First-principles data

Task: estimate the r2SCAN meta-GGA result for Sb-121 Moessbauer spectrometry of Au6 Sb1 Zn1 in C2/m.
Answer: Sb isomer shift δ (vs. InSb) -3.66 mm/s, e²qQ for Sb 2.60 mm/s, antimony electric field gradient (Vzz) -5.93 ×10²¹ V/m² and Sb-site field-gradient asymmetry parameter 0.37

Task: estimate the r2SCAN meta-GGA result for Sb-121 Moessbauer spectrometry of Ba2 Ga3 Pt4 Sb1 in P-4m2.
Answer: Sb isomer shift δ (vs. InSb) 0.96 mm/s, e²qQ for Sb 5.19 mm/s, antimony electric field gradient (Vzz) -11.8 ×10²¹ V/m² and Sb-site field-gradient asymmetry parameter 0.00

Q: What does r2SCAN meta-GGA give for Sb-121 Moessbauer spectrometry of Li8 S6 Sb1 in R-3?
A: The Sb isomer shift δ (vs. InSb) is -4.07 mm/s, the e²qQ for Sb is 0.03 mm/s, the antimony electric field gradient (Vzz) is -0.059 ×10²¹ V/m² and the Sb-site field-gradient asymmetry parameter is 0.36.

Task: estimate the r2SCAN meta-GGA result for Sb-121 Moessbauer spectrometry of As2 Bi1 Hf4 Sb1 in P-6m2.
Answer: Sb isomer shift δ (vs. InSb) 1.75 mm/s, e²qQ for Sb 1.36 mm/s, antimony electric field gradient (Vzz) -3.11 ×10²¹ V/m² and Sb-site field-gradient asymmetry parameter 0.00

Q: What does r2SCAN meta-GGA give for Sb-121 Moessbauer spectrometry of Cr3 Cu2 S8 Sb1 in R-3m?
A: The Sb isomer shift δ (vs. InSb) is 0.20 mm/s, the e²qQ for Sb is -0.12 mm/s, the antimony electric field gradient (Vzz) is 0.28 ×10²¹ V/m² and the Sb-site field-gradient asymmetry parameter is 0.00.

Q: What does r2SCAN meta-GGA give for Sb-121 Moessbauer spectrometry of Bi2 Mo1 O8 Sb1 in Cmmm?
A: The Sb isomer shift δ (vs. InSb) is 6.58 mm/s, the e²qQ for Sb is -3.39 mm/s, the antimony electric field gradient (Vzz) is 7.74 ×10²¹ V/m² and the Sb-site field-gradient asymmetry parameter is 0.76.

Q: What does r2SCAN meta-GGA give for the 121Sb Mössbauer spectrum of Au3Sn5Sb in P2/m?
A: The Sb isomer shift δ (vs. InSb) is -1.28 mm/s, the e²qQ for Sb is -3.07 mm/s, the antimony electric field gradient (Vzz) is 6.99 ×10²¹ V/m² and the Sb-site field-gradient asymmetry parameter is 0.22.

Task: estimate the r2SCAN meta-GGA result for Sb-121 Moessbauer spectrometry of Mo6 S8 Sb1 in R-3.
Answer: Sb isomer shift δ (vs. InSb) -7.66 mm/s, e²qQ for Sb 0.34 mm/s, antimony electric field gradient (Vzz) -0.78 ×10²¹ V/m² and Sb-site field-gradient asymmetry parameter 0.00

Q: What does r²SCAN+rVV10 give for Sb-121 Moessbauer spectrometry of Bi4 Ca2 Sb1 in I4/mmm?
A: The Sb isomer shift δ (vs. InSb) is -2.83 mm/s, the e²qQ for Sb is -6.25 mm/s, the antimony electric field gradient (Vzz) is 14.3 ×10²¹ V/m² and the Sb-site field-gradient asymmetry parameter is 0.00.

Q: What does r2SCAN meta-GGA give for Sb-121 Moessbauer spectrometry of O4 Rb1 Sb1 Tl2 in Cm?
A: The Sb isomer shift δ (vs. InSb) is 5.97 mm/s, the e²qQ for Sb is 2.23 mm/s, the antimony electric field gradient (Vzz) is -5.09 ×10²¹ V/m² and the Sb-site field-gradient asymmetry parameter is 0.43.

Q: What does r2SCAN meta-GGA give for Sb-121 Moessbauer spectrometry of Ba2 In1 Pd6 Sb1 in R-3m?
A: The Sb isomer shift δ (vs. InSb) is 2.61 mm/s, the e²qQ for Sb is -3.96 mm/s, the antimony electric field gradient (Vzz) is 9.02 ×10²¹ V/m² and the Sb-site field-gradient asymmetry parameter is 0.00.

Q: What does r2SCAN meta-GGA give for Sb-121 Moessbauer spectrometry of Pd9 Pt2 Sb1 in P4/mmm?
A: The Sb isomer shift δ (vs. InSb) is 1.36 mm/s, the e²qQ for Sb is 1.46 mm/s, the antimony electric field gradient (Vzz) is -3.33 ×10²¹ V/m² and the Sb-site field-gradient asymmetry parameter is 0.00.

Q: What does r2SCAN meta-GGA give for Sb-121 Moessbauer spectrometry of Ga3 La10 Sb3 in P-62m?
A: The Sb isomer shift δ (vs. InSb) is 1.26 mm/s, the e²qQ for Sb is -3.33 mm/s, the antimony electric field gradient (Vzz) is 7.59 ×10²¹ V/m² and the Sb-site field-gradient asymmetry parameter is 0.31.

Task: estimate the r2SCAN meta-GGA result for Sb-121 Moessbauer spectrometry of Mn3 Ni12 Sb1 in P4/mmm.
Answer: Sb isomer shift δ (vs. InSb) 2.96 mm/s, e²qQ for Sb -1.72 mm/s, antimony electric field gradient (Vzz) 3.93 ×10²¹ V/m² and Sb-site field-gradient asymmetry parameter 0.00

Task: estimate the r2SCAN meta-GGA result for Sb-121 Moessbauer spectrometry of Ir1 Mg1 Ru1 Sb1 in F-43m.
Answer: Sb isomer shift δ (vs. InSb) 3.54 mm/s and e²qQ for Sb 0.00 mm/s

Task: estimate the r²SCAN+rVV10 result for Sb-121 Moessbauer spectrometry of Cr1 Sb1 Te3 in Pnma.
Answer: Sb isomer shift δ (vs. InSb) -4.99 mm/s, e²qQ for Sb 6.36 mm/s, antimony electric field gradient (Vzz) -14.5 ×10²¹ V/m² and Sb-site field-gradient asymmetry parameter 0.29

Q: What does r2SCAN meta-GGA give for Sb-121 Moessbauer spectrometry of Ga2 Sb2 Sc5 in Cmce?
A: The Sb isomer shift δ (vs. InSb) is 1.35 mm/s, the e²qQ for Sb is -0.78 mm/s, the antimony electric field gradient (Vzz) is 1.77 ×10²¹ V/m² and the Sb-site field-gradient asymmetry parameter is 0.94.

Task: estimate the r²SCAN+rVV10 result for Sb-121 Moessbauer spectrometry of Pt1 Sb1 Te4 in P2/m.
Answer: Sb isomer shift δ (vs. InSb) -4.11 mm/s, e²qQ for Sb -3.08 mm/s, antimony electric field gradient (Vzz) 7.02 ×10²¹ V/m² and Sb-site field-gradient asymmetry parameter 0.78

Q: What does r²SCAN+rVV10 give for the 121Sb Mössbauer spectrum of Ga2SbAs in I-42d?
A: The Sb isomer shift δ (vs. InSb) is 0.86 mm/s, the e²qQ for Sb is 0.35 mm/s, the antimony electric field gradient (Vzz) is -0.80 ×10²¹ V/m² and the Sb-site field-gradient asymmetry parameter is 0.00.

Task: estimate the r²SCAN+rVV10 result for the 121Sb Mössbauer spectrum of La3Ag3Sb4 in I-43d.
Answer: Sb isomer shift δ (vs. InSb) 0.69 mm/s, e²qQ for Sb 7.69 mm/s, antimony electric field gradient (Vzz) -17.5 ×10²¹ V/m² and Sb-site field-gradient asymmetry parameter 0.00

Q: What does r²SCAN+rVV10 give for Sb-121 Moessbauer spectrometry of La4 Sb1 Se2 Sn1 in P2/m?
A: The Sb isomer shift δ (vs. InSb) is 1.16 mm/s, the e²qQ for Sb is -1.09 mm/s, the antimony electric field gradient (Vzz) is 2.49 ×10²¹ V/m² and the Sb-site field-gradient asymmetry parameter is 0.52.

Task: estimate the r²SCAN+rVV10 result for Sb-121 Moessbauer spectrometry of Ba1 La1 Ni2 Sb2 in P-3m1.
Answer: Sb isomer shift δ (vs. InSb) 1.90 mm/s, e²qQ for Sb 3.16 mm/s, antimony electric field gradient (Vzz) -7.20 ×10²¹ V/m² and Sb-site field-gradient asymmetry parameter 0.00

Q: What does r2SCAN meta-GGA give for Sb-121 Moessbauer spectrometry of Al1 C2 Sb1 V4 in P-6m2?
A: The Sb isomer shift δ (vs. InSb) is 0.15 mm/s, the e²qQ for Sb is 10.70 mm/s, the antimony electric field gradient (Vzz) is -24.4 ×10²¹ V/m² and the Sb-site field-gradient asymmetry parameter is 0.03.

Task: estimate the r2SCAN meta-GGA result for the 121Sb Mössbauer spectrum of SrNi4Sb12 in Im-3.
Answer: Sb isomer shift δ (vs. InSb) -1.73 mm/s, e²qQ for Sb 3.77 mm/s, antimony electric field gradient (Vzz) -8.60 ×10²¹ V/m² and Sb-site field-gradient asymmetry parameter 0.57